Simulation summary

BaCuSn(110) in C2/m, 16.6 Å thin film
functional: DFT-r2SCAN
surface energy: 0.83 J/m2

AuSnBi$_2$(100) in Pmmn, 7.8 Å thin film
functional: DFT-PBEsol
surface energy: 0.52 J/m2

Ca2Ag in Pnma, (110) surface, 7.1 Å film
functional: DFT-r2SCAN
surface energy: 0.69 J/m2

SrCa2Cu9 in C2/m, (100) surface, 4.2 Å film
functional: DFT-HSE06
remark: doubtful: it includes the strain energy of another functional's geometry
surface energy: 0.84 J/m2

HgBi$_2$(10$\bar{1}$1) in P$\bar{3}$m1, 9.4 Å thin film
functional: PET-MAD-S 1.6 (machine-learned potential)
surface energy: 0.32 J/m2

La$_3$IrSn$_3$Ge$_2$(10$\bar{1}$0) in P$\bar{6}$2m, 6.6 Å thin film
functional: PET-OMat-S (machine-learned potential)
surface energy: 0.53 J/m2

BaCuSbSe$_3$(010) in P2$_1$/m, 6.2 Å thin film
functional: HISS
remark: doubtful: it includes the strain energy of another functional's geometry
surface energy: 0.45 J/m2

CaYS2 in P4/mmm, (110) surface, 5.5 Å film
functional: PET-OMat-S (machine-learned potential)
surface energy: 0.53 J/m2

LaIr2GeSi in I4mm, (100) surface, 4.1 Å film
functional: DFT-PBEsol
surface energy: 1.80 J/m2

Rb$_2$NaIrBr$_6$(10$\bar{1}$0) in P$\bar{3}$m1, 12.7 Å thin film
functional: DFT-PBEsol
surface energy: 0.09 J/m2

Mn$_4$GeS$_8$(001) in F$\bar{4}$3m, 13.9 Å thin film
functional: DFT (LDA)
remark: doubtful: it includes the strain energy of another functional's geometry
surface energy: 0.44 J/m2

ScAu3 in Pmmn, (001) surface, 14.9 Å film
functional: rSCAN
remark: doubtful: it includes the strain energy of another functional's geometry
surface energy: 1.10 J/m2

Mg$_2$IrAl$_3$(10$\bar{1}$0) in P6$_3$/mmc, 4.5 Å thin film
functional: DFT-r2SCAN
surface energy: 1.09 J/m2

V$_2$CrMn(110) in Fm$\bar{3}$m, 4.0 Å thin film
functional: DFT-HSE06
remark: doubtful: it includes the strain energy of another functional's geometry
surface energy: 3.50 J/m2

Zn$_3$Al(110) in P4/mmm, 7.8 Å thin film
functional: MACE-MPA-0 (machine-learned potential)
surface energy: 0.72 J/m2

Ir4Ni in R-3m, (0001) surface, 10.7 Å film
functional: MACE-MPA-0 (machine-learned potential)
surface energy: 2.61 J/m2

In$_2$Ga$_3$N$_3$As$_2$(010) in Cm, 7.2 Å thin film
functional: r2SCAN+D3(BJ)-ATM
surface energy: 0.79 J/m2

CsRbTe$_3$(110) in Cmc2$_1$, 20.5 Å thin film
functional: DFT-PBEsol
surface energy: 0.18 J/m2

Ta$_3$NbV(100) in C2/m, 19.8 Å thin film
functional: DFT (LDA)
remark: doubtful: it includes the strain energy of another functional's geometry
surface energy: 3.07 J/m2

ordered Cd$_{0.8}$Hg$_{0.2}$Te(100) in I$\bar{4}$m2, 4.6 Å thin film
functional: r2SCAN+D3(BJ)-ATM
remark: doubtful: it includes the strain energy of another functional's geometry
surface energy: 0.29 J/m2

Rh2NiGe in Fm-3m, (110) surface, 6.2 Å film
functional: SOGGA
remark: doubtful: it includes the strain energy of another functional's geometry
surface energy: 1.98 J/m2

KIrS2 in R3m, (11-20) surface, 16.6 Å film
functional: optB86b-vdW
remark: doubtful: it includes the strain energy of another functional's geometry
surface energy: 1.06 J/m2

Ba$_2$Zn$_2$O$_2$SeTe(11$\bar{2}$0) in P3m1, 8.4 Å thin film
functional: DFT-PBEsol
surface energy: 0.44 J/m2

Ga$_2$Ti$_2$O$_7$(010) in P2$_1$/c, 4.9 Å thin film
functional: HSEsol
remark: doubtful: it includes the strain energy of another functional's geometry
surface energy: 0.80 J/m2

Sc$_4$Pd$_2$AuIn(11$\bar{2}$0) in R$\bar{3}$m, 4.7 Å thin film
functional: DFT-PBEsol
surface energy: 1.20 J/m2

YBiO4 in P2/c, (001) surface, 5.4 Å film
functional: DFT-PBEsol
surface energy: 1.06 J/m2

CdZnO2 in Cmc21, (010) surface, 19.0 Å film
functional: DFT-r2SCAN
surface energy: 1.25 J/m2

KLiHgF6 in P312, (11-20) surface, 8.1 Å film
functional: PET-MAD-S 1.6 (machine-learned potential)
surface energy: 0.38 J/m2

Hf$_4$RhIn(110) in P4/mmm, 4.6 Å thin film
functional: PET-OMat-S (machine-learned potential)
surface energy: 1.49 J/m2

ordered Na$_{0.5}$Li$_{0.5}$O(11$\bar{2}$0) in P6$_3$/mmc, 8.2 Å thin film
functional: WC
remark: doubtful: it includes the strain energy of another functional's geometry
surface energy: 0.85 J/m2

YAgSi(001) in Pnma, 11.9 Å thin film
functional: DFT-r2SCAN
surface energy: 1.60 J/m2

Ca$_2$CdAsSb(100) in Cmc2$_1$, 4.4 Å thin film
functional: PET-MAD-S 1.6 (machine-learned potential)
surface energy: 0.74 J/m2